Task: estimate the HSE result for chlorine substituting for oxygen in amorphous indium gallium zinc oxide (In:Ga:Zn = 1:1:2) (parent site O, CN = 4: Ga 1.88 Å, Zn 2.02 Å, Zn 2.07 Å, Zn 2.08 Å, Fermi level: CBM, references: ½Cl2, ½O2) (remark: a learned potential made the glass; not checked against measurements; one site in one model; may include the glass's own relaxation; in a larger cell the conduction band may take its electrons).
Answer: formation energy (charge -1) 4.13 eV

Task: estimate the RPBE//rev-vdW-DF2 result for CH3CH(CH3)NC(CH3)N on Al/Co-terminated CoAl(110) (remark: the same calculation in rev-vdW-DF2 missed its lab check).
Answer: formation energy (against CH4(g), NH3(g) and H2(g)) 5.43 eV

Q: What does HSE give for an intact O2 molecule in the interstitial space of amorphous In–Ga–Zn oxide (In/Ga/Zn = 2/1/2) (for E_F at the CB minimum and a reservoir of O2 gas, at the edge of a void where it settles at charge 0 as triplet O2, one O having zero metal coordination and its partner attached to Zn at 2.32 Å) (remark: a learned potential made the glass; not checked against measurements, and a related check on crystals missed; without dispersion; one site in one model)?
A: The formation energy (charge 0) is 1.42 eV and the formation energy (charge -2) is 0.17 eV.

Task: estimate the RPBE//rev-vdW-DF2 result for COOH adsorbed on Rh(211) (remark: the same calculation in rev-vdW-DF2 missed its lab check).
Answer: formation energy (against H2O(g), CH4(g) and H2(g)) 1.69 eV

Q: What does r²SCAN give for one N atom replacing one O atom in amorphous In-Ga oxide (In:Ga atomic ratio 1:2) (at an O site originally bonded to Ga at 1.79 Å, Ga at 1.83 Å, Fermi level at the conduction band minimum, against ½N2 and ½O2) (remark: a learned potential made the glass; not checked against measurements, and a related check on crystals missed; one site in one model)?
A: The formation energy (charge +1) is 5.38 eV and the formation energy (charge -1) is 3.83 eV.

Q: What does optB88-vdW//rev-vdW-DF2 give for EtCp adsorbed on Co(0001) (remark: the same calculation in rev-vdW-DF2 missed its lab check)?
A: The formation energy (against CH4(g) and H2(g)) is 5.38 eV.

Task: estimate the rev-vdW-DF2 result for MoO2(HCl)(NH2) adsorbed on Mo/N-terminated β-Mo2N(001) (remark: this method missed its lab check; a bond is so stretched that an adsorbate may be little more than its pieces; some starts fell apart, so it may be short-lived).
Answer: formation energy (against Mo(s), HCl(g), NH3(g), H2O(g) and H2(g)) -3.39 eV

Q: What does DD-PBE0 give for one N atom replacing one O atom in amorphous In-Zn oxide (In:Zn atomic ratio 1:2) (on a fourfold O site with Zn (1.95, 1.98 Å) and In (2.17, 2.28 Å) neighbors in the pristine host, Fermi energy at the conduction band edge, with respect to ½N2 and ½O2) (remark: a learned potential made the glass; not checked against measurements, and a related check on crystals missed; one site in one model)?
A: The formation energy (charge +1) is 5.68 eV and the formation energy (charge -1) is 4.35 eV.

Task: estimate the optB88-vdW//rev-vdW-DF2 result for CH3CCHC adsorbed on θ-CuAl2(001) with Al termination (remark: the same calculation in rev-vdW-DF2 missed its lab check; the surface itself rearranges).
Answer: formation energy (against CH4(g) and H2(g)) 4.01 eV

Q: What does optB88-vdW//rev-vdW-DF2 give for CH2C(CH2)NC adsorbed on Ni-terminated δ-Ni2Si(100) (axes b < a < c) (remark: the same calculation in rev-vdW-DF2 missed its lab check)?
A: The formation energy (against CH4(g), NH3(g) and H2(g)) is 4.79 eV.

Q: What does HISS give for interstitial O in amorphous In-Ga-Zn-O with an In:Ga:Zn atomic ratio of 4:1:1 (at a site where it rests at charge 0 as a peroxide ion, with O bonded to In at 2.12 Å, Ga at 2.18 Å, and O bonded to Zn at 1.97 Å, In at 2.12 Å, Fermi level at the conduction band minimum, against ½O2) (remark: a learned potential made the glass; not checked against measurements, and a related check on crystals missed; a single hole may be bound too weakly; one site in one model; includes a lasting rearrangement of the glass; a lower form of another sort isn't counted)?
A: The formation energy (charge -1) is -0.45 eV.

Q: What does r2SCAN+rVV10//rev-vdW-DF2 give for atomic Si adsorbed on Co/Si-terminated CoSi(100) (remark: the same calculation in rev-vdW-DF2 missed its lab check; the slab's lower magnetic state isn't used)?
A: The formation energy (against SiH4(g) and H2(g)) is -0.26 eV.